Simulation summary

When Hf₂Rh₂AsP [P4̄m2, No. 115] is calculated with HLE16, the CBM effective mass is 0.28 m_0.

When In₃GaP₃Sb [Cm, No. 8] is calculated with hybrid DFT (HSE06), the CBM effective mass is 0.07 m_0.

We ran PBEsol+D3 on SrGaAlTe₄ [P4/nbm, No. 125] and found that its CBM effective mass is 0.16 m_0.

When LuAlNb2O8 [Cm] is calculated with TASK, the CBM effective mass is 1.28 m_0.

When PSF₃ (thiophosphoryl fluoride) [Pmn2₁, No. 31] is calculated with r2SCAN+D4, the CBM effective mass is 0.62 m_0.

We ran DFT (r2SCAN) on CsKNaLuF6 [I-4] and found that its CBM effective mass is 0.50 m_0.

When YSbV₂O₈ [I4̄m2, No. 119] is calculated with vdW-DF3-opt2, the CBM effective mass is 1.48 m_0.

When Zn₂HfO₄ [Imma, No. 74] is calculated with DFT (r2SCAN), the CBM effective mass is 0.32 m_0.

When VIrSn [F4̄3m, No. 216] is calculated with DFT (r2SCAN), the CBM effective mass is 0.44 m_0.

We ran DFT (r2SCAN) on GaAl₆Sb₇ [I4̄m2, No. 119] and found that its CBM effective mass is 0.21 m_0.

When AlGa₂B₂P₅ [Imm2, No. 44] is calculated with DFT (r2SCAN), the CBM effective mass is 0.35 m_0.

We ran mTASK on NaKTe [F4̄3m, No. 216] and found that its CBM effective mass is 0.39 m_0.